PdSr₃Na [I4mm, tetragonal] / HSE06 / C33: 16.86 GPa / C44: 6.06 GPa / Poisson's ratio (Hill): 0.269 / isotropic aggregate V_P: 2.857 km s⁻¹ / speed of sound (shear waves, polycrystal): 1.606 km s⁻¹ / elastic Debye temperature θ_D: 150.3 K
YLaAsSb [R3m, rhombohedral] / r2SCAN / C33: 108.0 GPa / C44: 54.23 GPa / Poisson's ratio (Hill): 0.244 / isotropic aggregate V_P: 4.516 km s⁻¹ / speed of sound (shear waves, polycrystal): 2.628 km s⁻¹ / elastic Debye temperature θ_D: 280.1 K
InAlCu₂O₄ [R3̄m, rhombohedral] / PBEsol / C33: 451.1 GPa / C44: 25.64 GPa / Poisson's ratio (Hill): 0.354 / isotropic aggregate V_P: 6.073 km s⁻¹ / speed of sound (shear waves, polycrystal): 2.887 km s⁻¹ / elastic Debye temperature θ_D: 425.5 K
MoPbO₄ [I4₁/amd, tetragonal] / HSE06 / C33: 139.5 GPa / C44: 16.11 GPa / Poisson's ratio (Hill): 0.374 / isotropic aggregate V_P: 3.889 km s⁻¹ / speed of sound (shear waves, polycrystal): 1.746 km s⁻¹ / elastic Debye temperature θ_D: 226.8 K; vs experiment: MoPbO4 (I41/a): Poisson's ratio = 0.35, longitudinal speed of sound = 3630 m/s, transverse speed of sound = 1.876 km/s (298 K, Hill average from single-crystal elastic constants, ultrasonic pulse); MoPbO4 (scheelite, I41/a): Debye temperature = 190 K (from elastic constants)
MoRu4Al3 [P4/mmm] / HISS / C33: 485.4 GPa / C44: 135.4 GPa / Poisson's ratio (Hill): 0.265 / isotropic aggregate V_P: 7.177 km s⁻¹ / speed of sound (shear waves, polycrystal): 4.061 km s⁻¹ / elastic Debye temperature θ_D: 567.2 K
Sc4AuCu2Zn [R-3m] / PBEsol / C33: 168.9 GPa / C44: 36.77 GPa / Poisson's ratio (Hill): 0.318 / isotropic aggregate V_P: 4.769 km s⁻¹ / speed of sound (shear waves, polycrystal): 2.466 km s⁻¹ / elastic Debye temperature θ_D: 316.3 K
Al₂AgSe₄ [P4̄2m, tetragonal], in the AgAl₂Te₄ lattice / HSE06 / C33: 17.29 GPa / C44: 11.64 GPa / Poisson's ratio (Hill): 0.200 / isotropic aggregate V_P: 2.545 km s⁻¹ / speed of sound (shear waves, polycrystal): 1.559 km s⁻¹ / elastic Debye temperature θ_D: 161.4 K
SiSb₄Se₇ [P3̄m1, trigonal] / r2SCAN+rVV10 / C33: 42.95 GPa / C44: 22.30 GPa / Poisson's ratio (Hill): 0.233
In₂ZnAg [R3̄m, rhombohedral] / PBEsol / C33: 134.1 GPa / C44: 31.53 GPa / Poisson's ratio (Hill): 0.376 / isotropic aggregate V_P: 3.241 km s⁻¹ / speed of sound (shear waves, polycrystal): 1.446 km s⁻¹ / elastic Debye temperature θ_D: 178.8 K
AgSr₂LiO₄ [P4/mmm, tetragonal] / PBEsol / C33: 165.5 GPa / C44: 38.30 GPa / Poisson's ratio (Hill): 0.274 / isotropic aggregate V_P: 5.484 km s⁻¹ / speed of sound (shear waves, polycrystal): 3.058 km s⁻¹ / elastic Debye temperature θ_D: 424.8 K
Sn₂TaZr₃ [P3̄m1, trigonal] / PBEsol / C33: 225.6 GPa / C44: 33.12 GPa / Poisson's ratio (Hill): 0.361 / isotropic aggregate V_P: 4.437 km s⁻¹ / speed of sound (shear waves, polycrystal): 2.070 km s⁻¹ / elastic Debye temperature θ_D: 252.8 K
AlW₄Mo₅ [P4/mmm, tetragonal] / PBEsol / C33: 393.8 GPa / C44: 94.59 GPa / Poisson's ratio (Hill): 0.310 / isotropic aggregate V_P: 5.577 km s⁻¹ / speed of sound (shear waves, polycrystal): 2.925 km s⁻¹ / elastic Debye temperature θ_D: 391.5 K
AlSrBa₂O [P4/mmm, tetragonal] / LDA / C33: 80.23 GPa / C44: 27.71 GPa / Poisson's ratio (Hill): 0.258 / isotropic aggregate V_P: 4.067 km s⁻¹ / speed of sound (shear waves, polycrystal): 2.322 km s⁻¹ / elastic Debye temperature θ_D: 250.8 K
AlPGeS [P3m1], on the lattice of AlPSiS / HSE06+D3 / C33: 29.39 GPa / C44: 4.07 GPa / Poisson's ratio (Hill): 0.277
KLi2IrH6 [P-3m1] / PBEsol / C33: 75.68 GPa / C44: 1.39 GPa / Poisson's ratio (Hill): 0.308
Ta₂CdO₆ [P4₂/mnm, tetragonal] / PBEsol / C33: 359.7 GPa / C44: 56.41 GPa / Poisson's ratio (Hill): 0.332 / isotropic aggregate V_P: 5.920 km s⁻¹ / speed of sound (shear waves, polycrystal): 2.966 km s⁻¹ / elastic Debye temperature θ_D: 427.7 K
Ni₆HfGe₆ [P6/mmm, hexagonal] / PBEsol / C33: 383.6 GPa / C44: 65.42 GPa / Poisson's ratio (Hill): 0.316 / isotropic aggregate V_P: 5.321 km s⁻¹ / speed of sound (shear waves, polycrystal): 2.759 km s⁻¹ / elastic Debye temperature θ_D: 390.4 K
CoTi₃Zr₃SeS [P6̄, hexagonal] / r2SCAN / C33: 237.6 GPa / C44: 100.7 GPa / Poisson's ratio (Hill): 0.263 / isotropic aggregate V_P: 6.243 km s⁻¹ / speed of sound (shear waves, polycrystal): 3.538 km s⁻¹ / elastic Debye temperature θ_D: 458.0 K
ZnTi₂N [P6₃/mmc, hexagonal] / r2SCAN / C33: 267.4 GPa / C44: 90.64 GPa / Poisson's ratio (Hill): 0.223 / isotropic aggregate V_P: 7.188 km s⁻¹ / speed of sound (shear waves, polycrystal): 4.294 km s⁻¹ / elastic Debye temperature θ_D: 601.6 K
YSc2ZnN [P4/mmm] / PBEsol+U+D3(BJ) / C33: 245.6 GPa / C44: 71.81 GPa / Poisson's ratio (Hill): 0.220 / isotropic aggregate V_P: 6.548 km s⁻¹ / speed of sound (shear waves, polycrystal): 3.922 km s⁻¹ / elastic Debye temperature θ_D: 498.7 K
Ba₂SbBr [R3̄m, rhombohedral], in the Ba₂BiBr lattice / r2SCAN / C33: 22.72 GPa / C44: 14.01 GPa / Poisson's ratio (Hill): 0.245 / isotropic aggregate V_P: 2.839 km s⁻¹ / speed of sound (shear waves, polycrystal): 1.650 km s⁻¹ / elastic Debye temperature θ_D: 154.9 K
LiAgPb2Te2F2 [P-4m2] / PBEsol / C33: 60.52 GPa / C44: 23.25 GPa / Poisson's ratio (Hill): 0.331 / isotropic aggregate V_P: 3.194 km s⁻¹ / speed of sound (shear waves, polycrystal): 1.604 km s⁻¹ / elastic Debye temperature θ_D: 192.4 K
RuTa₇ [I4/mmm, tetragonal] / r2SCAN / C33: 315.9 GPa / C44: 63.15 GPa / Poisson's ratio (Hill): 0.357 / isotropic aggregate V_P: 4.346 km s⁻¹ / speed of sound (shear waves, polycrystal): 2.051 km s⁻¹ / elastic Debye temperature θ_D: 265.5 K
NbLiO₃ [R3m, rhombohedral] / HSE06 / C33: 200.0 GPa / C44: 5.31 GPa / Poisson's ratio (Hill): 0.411; vs experiment: NbLiO3 (trigonal, R3c): Poisson's ratio = 0.261 (single crystal, 298 K, Hill average of single-crystal constants, adiabatic, ultrasonic pulse)